Simulation summary

formula  symmetry  theory  result
Cs2(C6HO4Cl2)2(C6H2O4Cl2)·6H2O  P-1, triclinic  r²SCAN+rVV10  mean electron effective mass 10.00 electron masses
Ga4Au9Ag2  P-3m1, trigonal  DFT (r2SCAN)  volume 18 Å³ per atom
(C8H14N2)Cl2  P-1, triclinic  r²SCAN+rVV10  bulk modulus 16 GPa
CrPO4  Pnma  r²SCAN+U  formation energy -2.4 eV per atom